Relaxed structures from a DFT study of these cases:
- tetrakis(dimethylamido)hafnium adsorbed on a full inhibitor layer of butyltrihydroxysilane (bound by Si(nBu)(OH)3 + OH* → SiC4H11O3* + H2O; 4.2 per nm²) on amorphous HfO2 with 6.7 OH per nm²
- the reaction [C4H10O3Si]H* + Hf(NMe2)4 → [C4H10O3Si]Hf(NMe2)3* + HNMe2 (Hf(NMe2)4 = tetrakis(dimethylamido)hafnium) at a full inhibitor layer of butyltrihydroxysilane (bound by Si(nBu)(OH)3 + OH* → SiC4H11O3* + H2O; 4.2 per nm²) on amorphous HfO2 with 6.7 OH per nm²
- the reaction Hf(NMe2)4 → HfC8H24N4(H)* (in which the surface's O-H bond parts, with what it took from the surface in brackets; Hf(NMe2)4 = tetrakis(dimethylamido)hafnium) at a full inhibitor layer of butyltrihydroxysilane (bound by Si(nBu)(OH)3 + OH* → SiC4H11O3* + H2O; 4.2 per nm²) on amorphous HfO2 with 6.7 OH per nm²
- the reaction O-H* + Hf(NMe2)4 → O-Hf(NMe2)3* + HNMe2 (Hf(NMe2)4 = tetrakis(dimethylamido)hafnium) at a full inhibitor layer of butyltrihydroxysilane (bound by Si(nBu)(OH)3 + OH* → SiC4H11O3* + H2O; 4.2 per nm²) on amorphous HfO2 with 6.7 OH per nm²
- tetrakis(dimethylamido)hafnium adsorbed on a full inhibitor layer of butyltrihydroxysilane (bound by Si(nBu)(OH)3 + OH* → SiC4H11O3* + H2O; 4.2 per nm²), less one molecule per cell, on amorphous HfO2 with 6.7 OH per nm²
- the reaction Hf(NMe2)4 → HfC8H24N4(H)* (in which the surface's O-H bond parts, with what it took from the surface in brackets; Hf(NMe2)4 = tetrakis(dimethylamido)hafnium) at a full inhibitor layer of butyltrihydroxysilane (bound by Si(nBu)(OH)3 + OH* → SiC4H11O3* + H2O; 4.2 per nm²), less one molecule per cell, on amorphous HfO2 with 6.7 OH per nm²
- the reaction [C4H10O3Si]H* + Hf(NMe2)4 → [C4H10O3Si]Hf(NMe2)3* + HNMe2 (Hf(NMe2)4 = tetrakis(dimethylamido)hafnium) at a full inhibitor layer of butyltrihydroxysilane (bound by Si(nBu)(OH)3 + OH* → SiC4H11O3* + H2O; 4.2 per nm²), less one molecule per cell, on amorphous HfO2 with 6.7 OH per nm²
- the reaction O-H* + Hf(NMe2)4 → O-Hf(NMe2)3* + HNMe2 (Hf(NMe2)4 = tetrakis(dimethylamido)hafnium) at a full inhibitor layer of butyltrihydroxysilane (bound by Si(nBu)(OH)3 + OH* → SiC4H11O3* + H2O; 4.2 per nm²), less one molecule per cell, on amorphous HfO2 with 6.7 OH per nm²

They can include metastable forms and reference structures, such as a clean host or a free molecule. Learned potentials proposed many of the starting structures, and made any amorphous part.

A slab (C28H88Hf29N4O73Si5), relaxed in r2SCAN+rVV10 with the first 49 atoms held:
227
Lattice="11.0452 0 0 -0.3012 10.8186 0 0 0 37.5" pbc="T T F"
H 3.936 6.808 6
O 4.147 7.473 6.655
H 0.503 1.544 7.021
H 2.618 3.776 7.005
O 1.034 0.885 7.479
O 1.971 3.436 7.627
H 6.892 8.544 7.691
O 1.544 9.102 7.87
O 9.528 8.735 8.066
Hf 3.057 7.979 8.209
H 4.377 10.627 8.22
O 2.018 6.307 8.3
O 4.565 9.685 8.312
O 6.901 8.257 8.61
Hf -0.088 9.996 8.559
O 10.165 4.413 8.75
Hf 2.333 1.742 8.914
O 4.261 1.958 8.916
Hf 1.026 4.792 8.981
H 6.879 6.044 8.958
O 9.872 0.572 9.287
O 6.962 5.309 9.578
O 7.571 2.533 9.751
Hf 8.725 8.243 9.782
O 1.72 0.124 9.932
Hf 5.617 9.168 10.042
O 1.548 3.061 10.13
Hf 8.717 4.309 10.109
O 3.958 7.954 10.117
Hf 5.618 2.347 10.356
O 9.403 6.454 10.39
O 10.53 9.066 10.431
O 5.564 0.263 10.567
Hf 8.797 1.012 10.78
O 7.66 9.826 10.836
O 0.983 5.385 10.872
O 5.046 4.194 10.951
O 6.887 7.56 10.973
O 9.74 2.813 11.216
Hf 6.206 5.764 11.69
O 1.466 8.172 11.661
Hf 0.733 10.249 11.7
Hf -0.152 6.857 11.828
Hf 0.517 3.438 11.92
O 7.726 4.499 11.956
O 4.279 2.079 12.061
O 6.846 1.814 12.203
Hf 3.387 7.977 12.179
O 5.192 9.052 12.168
O 10.041 0.15 12.214
O 1.055 1.481 12.33
O 4.172 6.144 12.358
O 2.885 10.219 12.519
O 10.281 5.046 12.637
Hf 5.224 0.325 12.662
O 9.36 8.103 12.742
Hf 4.003 3.954 12.774
Hf 7.343 8.75 12.762
O 2.038 4.118 13.149
O 6.713 6.938 13.463
Hf 7.451 3.18 13.584
O 5.77 4.343 13.594
O 6.696 10.497 13.604
O 0.513 9.831 13.749
Hf 10.819 1.057 13.927
O 0.343 6.886 13.925
O 8.884 1.751 14.106
O -0.033 3.13 14.136
O 2.896 8.14 14.23
O 3.819 2.876 14.595
Hf 2.388 10.228 14.587
O 4.504 0.285 14.659
Hf 10.185 5.099 14.656
Hf 10.069 8.542 14.673
O 8.157 4.759 14.755
O 7.947 8.769 14.867
O 1.676 1.191 14.985
H 5.617 5.076 15.017
Hf 1.85 3.362 15.108
O 6.634 1.948 15.216
Hf 8.051 0.286 15.27
O 3.198 5.189 15.302
Hf 7.393 6.721 15.345
Hf 1.91 6.759 15.344
O 9.706 10.505 15.281
O 9.391 6.791 15.565
O 0.796 5.044 15.793
O 5.749 5.567 15.892
Hf 4.812 1.887 15.964
O 0.523 8.167 16.169
H 0.744 1.477 16.567
H 8.597 4.081 16.58
H 1.024 8.882 16.621
O 2.367 9.829 16.597
O 0.428 2.373 16.79
O 9.548 4.043 16.776
O 8.9 1.467 16.932
O 2.98 3.177 16.934
O 6.764 10.245 17.032
Hf 4.13 5.033 17.099
O 3.024 6.908 17.121
O 6.897 7.588 17.172
Si 9.949 2.563 17.434
O 4.393 0.729 17.535
O 5.444 3.353 17.471
H 3.325 7.737 17.529
H 6.797 0.161 17.674
H 9.69 8.57 17.675
H 2.636 2.915 17.796
H 7.844 1.561 17.971
Si 7.281 8.935 17.984
Si 3.013 10.441 17.951
H 5.888 6.922 18.189
H 1.074 0.382 18.467
C 9.069 9.015 18.459
H 9.374 10.064 18.548
O 7.02 1.473 18.558
O 5.265 6.242 18.594
O 3.845 9.206 18.683
Si 6.171 2.835 18.856
H 9.316 6.273 18.947
H 7.006 4.908 18.993
C 1.971 0.262 19.084
O 3.415 4.774 19.052
O 7.263 4.013 19.235
H 5.469 9.23 19.216
C 10.142 2.567 19.274
H 1.143 3.312 19.299
H 2.229 1.268 19.439
H 3.437 8.634 19.368
O 6.424 9.064 19.358
H 10.354 1.526 19.559
H -0.06 4.525 19.639
H 7.77 6.785 19.609
H 2.255 6.942 19.609
H 9.186 2.814 19.743
C 0.196 3.475 19.826
C 8.852 6.814 19.781
C 9.315 8.267 19.782
Si 4.169 5.943 19.85
H 10.383 8.284 20.018
H 1.242 9.152 19.989
H 4.626 1.453 20.109
O 3.054 7.157 20.108
C 5.147 2.388 20.338
C 1.327 10.203 20.295
H 4.372 3.128 20.543
H 8.809 8.797 20.597
H 0.335 10.471 20.679
H 8.808 5.089 21.099
C 9.149 6.126 21.103
H 3.339 10.08 21.08
C 0.428 3.26 21.318
H 5.941 5.115 21.314
H 10.222 6.131 21.32
H 6.752 1.377 21.387
H 2.497 3.861 21.365
H 6.168 7.609 21.398
C 2.329 10.313 21.436
H 0.648 2.197 21.487
C 5.057 5.745 21.453
C 6.042 2.192 21.573
H 6.652 3.089 21.737
H 1.376 5.174 21.714
H 2.667 0.54 21.762
H 10.542 3.46 21.861
C 1.562 4.106 21.874
H 8.649 6.649 21.922
H 4.397 5.208 22.147
C 5.464 7.096 22.064
H 4.588 7.751 22.139
H 1.983 8.358 22.293
C 1.975 9.406 22.605
H 4.743 0.938 22.747
C 5.259 1.899 22.849
H 1.702 3.949 22.947
H 4.472 2.654 22.97
H 0.978 9.636 22.992
H 7.348 8.717 23.335
H 10.309 1.385 23.445
H 6.917 6.239 23.399
C 6.089 6.955 23.448
H 2.683 9.515 23.429
H 1.739 1.376 23.549
H 10.516 5.026 23.725
H 2.707 6.256 23.66
H 8.774 4.784 23.869
H 6.937 1.127 23.987
C 6.585 8.288 23.991
C 6.149 1.879 24.084
H 5.352 6.521 24.132
H 5.767 9.012 24.057
H 6.636 2.849 24.228
H 9.482 6.385 24.181
C 9.634 5.304 24.321
H 1.177 6.751 24.402
C 10.296 1.562 24.532
C 1.642 1.516 24.636
C 2.185 6.388 24.622
H 9.404 2.148 24.765
H 4.035 4.408 24.781
H 10.188 0.578 25.017
H 5.583 1.654 24.991
H 2.54 2.044 24.973
N 0.443 2.249 24.979
H 7.019 8.183 24.987
H 1.655 0.515 25.095
H 2.714 7.187 25.165
N 2.139 5.163 25.384
C 3.469 4.677 25.689
N 9.815 4.952 25.714
Hf 0.543 4.023 25.98
H 7.759 4.795 26.167
H 4.063 5.431 26.23
H 3.426 3.787 26.327
C 8.673 5.296 26.524
H 8.473 6.378 26.507
H 8.84 4.998 27.56
H 0.017 1.613 27.873
N 0.789 3.561 27.944
H 1.677 5.422 28.357
C 0.459 2.308 28.59
C 1.41 4.491 28.866
H 1.35 1.827 29.022
H 2.329 4.075 29.306
H 10.786 2.452 29.411
H 0.738 4.747 29.699

A slab (C28H88Hf29N4O73Si5), relaxed in r2SCAN+rVV10 with the first 49 atoms held:
227
Lattice="11.0452 0 0 -0.3012 10.8186 0 0 0 37.5" pbc="T T F"
H 3.936 6.808 6
O 4.147 7.473 6.655
H 0.503 1.544 7.021
H 2.618 3.776 7.005
O 1.034 0.885 7.479
O 1.971 3.436 7.627
H 6.892 8.544 7.691
O 1.544 9.102 7.87
O 9.528 8.735 8.066
Hf 3.057 7.979 8.209
H 4.377 10.627 8.22
O 2.018 6.307 8.3
O 4.565 9.685 8.312
O 6.901 8.257 8.61
Hf -0.088 9.996 8.559
O 10.165 4.413 8.75
Hf 2.333 1.742 8.914
O 4.261 1.958 8.916
Hf 1.026 4.792 8.981
H 6.879 6.044 8.958
O 9.872 0.572 9.287
O 6.962 5.309 9.578
O 7.571 2.533 9.751
Hf 8.725 8.243 9.782
O 1.72 0.124 9.932
Hf 5.617 9.168 10.042
O 1.548 3.061 10.13
Hf 8.717 4.309 10.109
O 3.958 7.954 10.117
Hf 5.618 2.347 10.356
O 9.403 6.454 10.39
O 10.53 9.066 10.431
O 5.564 0.263 10.567
Hf 8.797 1.012 10.78
O 7.66 9.826 10.836
O 0.983 5.385 10.872
O 5.046 4.194 10.951
O 6.887 7.56 10.973
O 9.74 2.813 11.216
Hf 6.206 5.764 11.69
O 1.466 8.172 11.661
Hf 0.733 10.249 11.7
Hf -0.152 6.857 11.828
Hf 0.517 3.438 11.92
O 7.726 4.499 11.956
O 4.279 2.079 12.061
O 6.846 1.814 12.203
Hf 3.387 7.977 12.179
O 5.192 9.052 12.168
O 10.039 0.152 12.216
O 1.054 1.483 12.338
O 4.168 6.143 12.365
O 2.883 10.219 12.521
O 10.267 5.046 12.601
Hf 5.217 0.322 12.669
O 9.361 8.102 12.73
Hf 4.002 3.95 12.781
Hf 7.338 8.747 12.765
O 2.034 4.125 13.164
O 6.719 6.927 13.46
Hf 7.439 3.159 13.591
O 5.771 4.337 13.601
O 6.678 10.493 13.612
O 0.507 9.837 13.751
Hf 10.805 1.058 13.934
O 0.352 6.879 13.905
O 8.869 1.732 14.126
O -0.051 3.138 14.123
O 2.883 8.146 14.237
O 3.807 2.886 14.611
Hf 10.204 5.12 14.593
Hf 2.378 10.242 14.591
O 4.485 0.303 14.665
Hf 10.059 8.548 14.663
O 8.206 4.679 14.814
O 7.949 8.77 14.848
O 1.652 1.206 15.006
H 5.586 5.068 15.049
Hf 1.833 3.363 15.126
O 6.613 1.942 15.226
Hf 8.037 0.262 15.291
Hf 7.4 6.692 15.349
O 9.7 10.502 15.292
O 3.182 5.195 15.354
Hf 1.9 6.765 15.354
O 9.396 6.778 15.508
O 0.758 5.044 15.788
O 5.741 5.556 15.916
Hf 4.796 1.903 15.993
O 0.485 8.15 16.175
H 8.604 4.056 16.396
H 0.637 1.515 16.601
H 0.99 8.873 16.61
O 2.317 9.821 16.593
O 0.307 2.414 16.78
O 2.961 3.185 16.948
O 8.84 1.418 16.952
O 9.315 4.047 17.075
Hf 4.119 5.068 17.148
O 2.982 6.926 17.133
O 7.026 7.545 17.12
O 6.73 10.186 17.052
O 4.343 0.708 17.536
Si 9.843 2.541 17.498
O 5.422 3.369 17.516
H 3.253 7.742 17.583
H 6.74 0.102 17.68
H 2.624 2.951 17.821
H 7.754 1.521 17.976
H 9.691 8.702 17.951
Si 7.24 8.864 17.993
Si 2.927 10.457 17.952
H 1.01 0.491 18.385
O 6.925 1.443 18.553
C 8.952 9.06 18.678
O 3.69 9.212 18.749
H 7.736 4.407 18.756
O 5.048 6.341 18.769
H 5.645 7.113 18.803
H 9.151 10.128 18.83
Si 6.127 2.832 18.909
C 1.871 0.318 19.038
O 3.293 4.737 19.05
H 9.507 6.366 19.13
H 5.301 9.13 19.119
C 10.085 2.459 19.329
H 1.038 3.314 19.329
O 6.227 8.833 19.278
H 2.157 1.304 19.428
O 7.154 4.007 19.414
H 3.229 8.662 19.415
H 1.991 6.9 19.549
H 10.369 1.43 19.581
H 7.827 6.611 19.557
H 10.826 4.46 19.703
H 9.127 2.63 19.83
C 0.094 3.423 19.875
Si 3.908 5.92 19.939
C 8.851 6.794 19.9
H 1.024 9.207 19.88
C 9.104 8.294 20.006
H 4.574 1.444 20.117
O 2.741 7.103 20.123
C 1.128 10.249 20.209
C 5.074 2.387 20.366
H 10.111 8.447 20.407
H 4.28 3.116 20.534
H 0.124 10.545 20.537
H 8.414 8.716 20.746
H 3.077 10.037 21.128
H 8.83 5.019 21.156
C 9.051 6.085 21.232
H 2.435 3.777 21.348
C 0.361 3.213 21.36
H 5.707 5.266 21.425
C 2.056 10.315 21.414
H 6.689 1.455 21.477
H 0.58 2.151 21.53
H 5.616 7.777 21.456
C 5.902 2.201 21.647
C 4.754 5.786 21.573
H 10.075 6.2 21.601
H 2.419 0.541 21.743
H 1.343 5.119 21.682
H 6.421 3.135 21.893
H 10.496 3.426 21.932
C 1.517 4.054 21.868
H 8.383 6.509 21.988
C 5.001 7.193 22.152
H 4.048 7.727 22.24
H 4.165 5.186 22.275
H 1.56 8.382 22.252
H 4.609 0.792 22.63
C 1.585 9.431 22.56
C 5.054 1.771 22.841
H 1.679 3.924 22.941
H 0.579 9.712 22.886
H 4.214 2.469 22.954
H 10.355 1.132 23.171
H 6.61 9.133 23.334
H 6.62 6.623 23.447
H 2.247 9.51 23.425
C 5.682 7.182 23.515
H 2.613 6.149 23.642
H 1.706 1.45 23.665
H 0.903 6.465 23.924
H 6.688 1.015 24.05
H 7.819 4.715 24.003
C 5.954 8.592 24.022
C 5.846 1.707 24.138
H 9.15 1.997 24.124
H 8.965 7.169 24.122
H 5.025 9.164 24.104
C 10.11 1.481 24.186
H 5.053 6.638 24.229
H 6.248 2.69 24.395
C 1.863 6.314 24.43
C 1.387 1.691 24.691
N 0.094 2.348 24.714
H 9.973 0.585 24.812
H 2.125 7.258 24.935
H 5.228 1.371 24.974
C 8.236 4.676 25.022
H 6.43 8.586 25.004
H 2.163 2.33 25.127
N 9.493 5.385 25.143
C 9.334 6.82 25.098
H 1.374 0.748 25.259
H 8.363 3.615 25.275
H 3.824 4.615 25.267
H 10.286 7.321 25.287
N 1.793 5.207 25.36
Hf 0.036 4.19 25.589
H 7.473 5.073 25.71
H 8.617 7.168 25.858
C 3.066 4.954 25.993
H 3.467 5.859 26.477
H 2.967 4.184 26.762
H 0.222 1.653 27.483
N -0.005 3.732 27.57
H 10.785 5.772 28.016
C 0.088 2.445 28.221
C 10.841 4.804 28.524
H 10.227 2.215 28.803
H 0.936 2.405 28.922
H 9.91 4.679 29.097
H 0.623 4.862 29.248

A slab (C28H88Hf29N4O73Si5), relaxed in r2SCAN+rVV10 with the first 49 atoms held:
227
Lattice="11.0452 0 0 -0.3012 10.8186 0 0 0 37.5" pbc="T T F"
H 3.936 6.808 6
O 4.147 7.473 6.655
H 0.503 1.544 7.021
H 2.618 3.776 7.005
O 1.034 0.885 7.479
O 1.971 3.436 7.627
H 6.892 8.544 7.691
O 1.544 9.102 7.87
O 9.528 8.735 8.066
Hf 3.057 7.979 8.209
H 4.377 10.627 8.22
O 2.018 6.307 8.3
O 4.565 9.685 8.312
O 6.901 8.257 8.61
Hf -0.088 9.996 8.559
O 10.165 4.413 8.75
Hf 2.333 1.742 8.914
O 4.261 1.958 8.916
Hf 1.026 4.792 8.981
H 6.879 6.044 8.958
O 9.872 0.572 9.287
O 6.962 5.309 9.578
O 7.571 2.533 9.751
Hf 8.725 8.243 9.782
O 1.72 0.124 9.932
Hf 5.617 9.168 10.042
O 1.548 3.061 10.13
Hf 8.717 4.309 10.109
O 3.958 7.954 10.117
Hf 5.618 2.347 10.356
O 9.403 6.454 10.39
O 10.53 9.066 10.431
O 5.564 0.263 10.567
Hf 8.797 1.012 10.78
O 7.66 9.826 10.836
O 0.983 5.385 10.872
O 5.046 4.194 10.951
O 6.887 7.56 10.973
O 9.74 2.813 11.216
Hf 6.206 5.764 11.69
O 1.466 8.172 11.661
Hf 0.733 10.249 11.7
Hf -0.152 6.857 11.828
Hf 0.517 3.438 11.92
O 7.726 4.499 11.956
O 4.279 2.079 12.061
O 6.846 1.814 12.203
Hf 3.387 7.977 12.179
O 5.192 9.052 12.168
O 10.026 0.153 12.225
O 1.044 1.482 12.332
O 4.171 6.146 12.362
O 2.88 10.227 12.516
O 10.28 5.048 12.632
Hf 5.21 0.323 12.657
O 9.371 8.1 12.729
Hf 7.349 8.735 12.749
Hf 4.012 3.953 12.781
O 2.047 4.119 13.152
O 6.714 6.925 13.457
Hf 7.462 3.176 13.583
O 5.777 4.341 13.599
O 6.688 10.487 13.577
O 0.505 9.843 13.753
Hf 10.802 1.067 13.937
O 0.351 6.887 13.929
O -0.023 3.146 14.144
O 8.891 1.781 14.151
O 2.893 8.157 14.236
O 3.828 2.876 14.609
Hf 10.205 5.117 14.645
Hf 2.376 10.241 14.591
O 4.498 0.29 14.663
Hf 10.072 8.548 14.669
O 8.176 4.749 14.771
O 7.957 8.749 14.82
O 1.657 1.212 14.994
H 5.618 5.062 15.044
Hf 1.864 3.378 15.116
Hf 7.996 0.227 15.242
O 6.64 1.952 15.218
O 3.209 5.195 15.328
Hf 7.396 6.712 15.341
O 9.684 10.511 15.298
Hf 1.931 6.767 15.367
O 9.394 6.798 15.561
O 0.801 5.054 15.8
O 5.767 5.548 15.916
Hf 4.83 1.882 15.972
O 0.527 8.177 16.17
H 0.716 1.499 16.536
H 8.611 4.084 16.499
H 0.998 8.901 16.636
O 2.314 9.91 16.603
O 0.412 2.392 16.8
O 9.53 4.095 16.823
O 6.843 10.27 16.9
O 2.989 3.189 16.959
O 8.931 1.515 17.057
Hf 4.141 5.056 17.15
O 3.058 6.92 17.122
O 6.92 7.6 17.163
Si 9.998 2.671 17.515
O 5.459 3.332 17.514
O 4.444 0.727 17.572
H 8.173 1.46 17.739
H 3.248 7.715 17.654
H 9.687 8.623 17.734
H 2.648 2.913 17.818
Si 7.273 9.037 17.84
Si 3.006 10.475 17.95
H 5.977 6.898 18.151
H 6.545 0.689 18.414
H 1.205 0.724 18.476
C 9.019 9.064 18.483
O 5.37 6.22 18.6
O 3.712 9.154 18.648
H 9.337 10.106 18.602
O 7.04 1.483 18.675
Si 6.119 2.84 18.926
H 9.256 6.344 18.903
H 4.676 9.214 18.87
C 2.01 0.333 19.106
O 3.484 4.827 19.1
H 7.055 4.848 19.052
O 6.262 9.225 19.173
C 10.213 2.688 19.344
O 7.261 3.948 19.327
H 1.255 3.312 19.383
H 10.387 1.644 19.641
H 0.127 4.614 19.622
H 7.704 6.749 19.612
H 1.058 9.141 19.62
H 2.393 1.198 19.662
H 3.302 7.989 19.749
H 9.268 2.98 19.809
C 8.787 6.833 19.766
C 9.197 8.301 19.804
C 0.309 3.563 19.873
Si 4.303 5.957 19.912
H 4.562 1.409 20.046
H 6.546 8.856 20.014
H 10.244 8.339 20.11
C 1.126 10.129 20.095
C 5.071 2.324 20.37
O 3.437 7.243 20.365
H 0.096 10.406 20.35
H 4.285 3.035 20.625
H 8.649 8.808 20.613
H 8.829 5.091 21.071
C 9.172 6.128 21.055
H 6.068 4.841 21.237
H 10.257 6.132 21.186
H 2.963 9.769 21.16
H 6.826 1.423 21.286
C 0.487 3.418 21.381
C 1.919 10.007 21.389
H 2.575 3.941 21.501
C 5.239 5.517 21.454
C 5.94 1.991 21.595
H 0.665 2.359 21.612
H 6.491 7.283 21.596
H 1.5 5.319 21.66
H 2.233 0.168 21.884
H 10.594 3.679 21.88
C 1.625 4.266 21.928
H 8.74 6.639 21.919
H 1.403 7.962 21.86
H 6.319 2.913 22.048
H 4.556 4.961 22.109
H 4.911 0.216 22.233
C 5.753 6.746 22.213
C 1.35 8.949 22.324
H 4.93 7.448 22.381
H 0.303 9.159 22.565
C 5.19 1.189 22.653
H 4.247 1.697 22.888
H 1.695 4.2 23.018
H 1.905 8.902 23.263
H 10.119 5.449 23.448
H 7.212 5.681 23.389
H 9.05 3.187 23.483
C 6.401 6.402 23.549
H 6.943 0.469 23.707
H 7.714 8.126 23.692
C 6.007 0.992 23.922
H 1.372 1.831 23.953
H 4.115 3.828 23.999
H 5.66 5.892 24.174
H 0.578 0.291 24.304
H 3.002 6.103 24.331
C 6.925 7.635 24.27
H 6.264 1.953 24.373
H 6.126 8.366 24.42
C 10.179 5.369 24.542
H 2.327 0.47 24.554
C 9.195 3.186 24.575
H 5.464 0.408 24.668
C 1.358 0.983 24.656
H 9.33 2.149 24.893
H -0.012 5.976 24.86
H 8.257 3.555 25.02
N 10.324 3.996 24.976
H 9.272 5.834 24.957
C 3.851 3.623 25.05
H 3.715 2.544 25.152
H 7.339 7.389 25.25
C 2.855 5.768 25.372
N 2.664 4.336 25.462
H 4.725 3.906 25.659
H 1.995 6.309 25.778
H 3.738 6.091 25.946
N 1.114 1.438 26.012
Hf 0.912 3.451 26.062
H 0.018 10.435 26.731
C 1.099 0.357 26.967
H 1.757 10.637 26.985
H 9.541 4.458 27.783
H 0.907 0.743 27.969
N 0.55 4.086 27.959
H 2.584 3.898 28.463
C 10.345 4.558 28.514
H 10.408 5.618 28.807
C 1.64 4.229 28.905
H 1.772 5.276 29.22
H 10.061 3.992 29.413
H 1.469 3.635 29.815

A slab (C20H64Hf28O73Si5), relaxed in r2SCAN+rVV10 with the first 49 atoms held:
190
Lattice="11.0452 0 0 -0.3012 10.8186 0 0 0 32.5" pbc="T T F"
H 3.936 6.808 6
O 4.147 7.473 6.655
H 0.503 1.544 7.021
H 2.618 3.776 7.005
O 1.034 0.885 7.479
O 1.971 3.436 7.627
H 6.892 8.544 7.691
O 1.544 9.102 7.869
O 9.528 8.735 8.066
Hf 3.057 7.979 8.209
H 4.377 10.627 8.22
O 2.018 6.307 8.3
O 4.565 9.685 8.312
O 6.901 8.257 8.61
Hf -0.088 9.996 8.559
O 10.165 4.413 8.75
Hf 2.333 1.742 8.914
O 4.261 1.958 8.916
Hf 1.026 4.792 8.981
H 6.879 6.044 8.958
O 9.872 0.572 9.287
O 6.962 5.309 9.578
O 7.571 2.533 9.751
Hf 8.725 8.243 9.782
O 1.72 0.124 9.932
Hf 5.617 9.168 10.042
O 1.548 3.061 10.13
Hf 8.717 4.309 10.109
O 3.958 7.954 10.117
Hf 5.618 2.347 10.356
O 9.403 6.454 10.389
O 10.53 9.066 10.431
O 5.564 0.263 10.567
Hf 8.797 1.012 10.78
O 7.66 9.826 10.836
O 0.983 5.385 10.872
O 5.046 4.194 10.951
O 6.887 7.56 10.973
O 9.74 2.813 11.216
Hf 6.206 5.764 11.69
O 1.466 8.172 11.661
Hf 0.733 10.249 11.7
Hf -0.152 6.857 11.828
Hf 0.517 3.438 11.92
O 7.726 4.499 11.956
O 4.279 2.079 12.061
O 6.846 1.814 12.203
Hf 3.387 7.977 12.179
O 5.192 9.052 12.168
O 10.027 0.154 12.224
O 1.046 1.482 12.335
O 4.172 6.146 12.361
O 2.88 10.227 12.513
O 10.28 5.048 12.632
Hf 5.212 0.323 12.656
O 9.37 8.1 12.728
Hf 7.347 8.734 12.75
Hf 4.011 3.954 12.78
O 2.046 4.122 13.152
O 6.714 6.923 13.458
Hf 7.461 3.176 13.585
O 5.775 4.339 13.6
O 6.688 10.485 13.58
O 0.504 9.843 13.752
Hf 10.8 1.066 13.937
O 0.351 6.889 13.929
O -0.024 3.145 14.144
O 8.89 1.778 14.152
O 2.891 8.156 14.233
O 3.823 2.878 14.607
Hf 10.202 5.118 14.645
Hf 2.377 10.242 14.585
O 4.499 0.292 14.66
Hf 10.071 8.547 14.669
O 8.174 4.75 14.771
O 7.955 8.747 14.821
O 1.654 1.209 15.003
H 5.613 5.067 15.05
Hf 1.862 3.38 15.116
Hf 7.996 0.224 15.247
O 6.639 1.949 15.219
O 3.207 5.196 15.331
Hf 7.396 6.712 15.344
O 9.683 10.51 15.299
Hf 1.929 6.77 15.367
O 9.394 6.798 15.561
O 0.799 5.057 15.798
O 5.763 5.553 15.921
Hf 4.827 1.885 15.969
O 0.524 8.177 16.172
H 0.719 1.507 16.53
H 8.607 4.093 16.517
H 1 8.9 16.633
O 2.333 9.892 16.591
O 0.412 2.398 16.8
O 9.532 4.1 16.825
O 6.862 10.261 16.914
O 2.984 3.192 16.96
O 8.928 1.52 17.052
O 3.06 6.924 17.121
Hf 4.135 5.059 17.153
O 6.934 7.591 17.177
Si 9.997 2.673 17.513
O 5.454 3.335 17.509
O 4.447 0.726 17.566
H 8.174 1.461 17.737
H 3.25 7.719 17.653
H 2.637 2.913 17.815
H 9.703 8.618 17.763
Si 7.287 9.027 17.856
Si 3.011 10.471 17.939
H 5.977 6.895 18.17
H 1.157 0.625 18.422
H 6.549 0.688 18.415
C 9.031 9.058 18.509
O 5.366 6.219 18.615
H 9.343 10.103 18.623
O 7.039 1.485 18.678
O 3.716 9.16 18.656
Si 6.117 2.842 18.92
H 9.314 6.348 18.938
H 4.68 9.22 18.878
C 1.991 0.331 19.068
O 3.468 4.837 19.102
H 7.038 4.855 19.051
O 6.268 9.216 19.185
C 10.201 2.672 19.342
O 7.257 3.954 19.316
H 1.242 3.296 19.405
H 2.329 1.255 19.553
H 10.371 1.622 19.623
H 7.753 6.728 19.637
H 0.113 4.59 19.679
H 1.117 9.16 19.732
H 9.253 2.957 19.804
C 8.834 6.828 19.8
H 3.299 7.999 19.759
C 9.216 8.304 19.836
C 0.294 3.532 19.898
Si 4.289 5.961 19.92
H 6.547 8.848 20.027
H 4.5 1.466 20.074
H 10.262 8.366 20.147
C 1.177 10.178 20.14
C 5.065 2.356 20.37
O 3.428 7.252 20.373
H 0.151 10.445 20.421
H 4.325 3.113 20.631
H 8.653 8.805 20.639
H 8.882 5.083 21.091
C 9.219 6.12 21.089
H 3.065 9.928 21.148
H 10.303 6.129 21.226
H 6.635 1.197 21.309
H 6.022 4.813 21.265
C 0.463 3.335 21.401
C 2.026 10.165 21.403
H 2.557 3.826 21.53
C 5.213 5.517 21.469
C 5.949 2.008 21.579
H 0.622 2.267 21.596
H 6.532 7.234 21.571
H 2.338 0.359 21.824
H 6.585 2.861 21.842
H 1.5 5.207 21.78
H 10.571 3.597 21.904
C 1.615 4.138 21.983
H 8.78 6.621 21.956
H 1.548 8.155 22.04
H 4.515 4.997 22.138
C 5.771 6.746 22.199
H 4.975 7.483 22.345
C 1.513 9.172 22.436
H 4.56 0.705 22.57
H 0.479 9.396 22.713
C 5.151 1.594 22.811
H 4.431 2.384 23.055
H 1.696 4.004 23.064
H 2.114 9.195 23.347
H 7.189 5.661 23.403
C 6.404 6.412 23.544
H 7.743 8.119 23.624
H 6.766 0.526 23.785
C 6.043 1.313 24.012
H 5.645 5.945 24.181
C 6.973 7.642 24.238
H 6.606 2.204 24.299
H 6.193 8.385 24.419
H 5.464 0.99 24.88
H 7.426 7.392 25.199
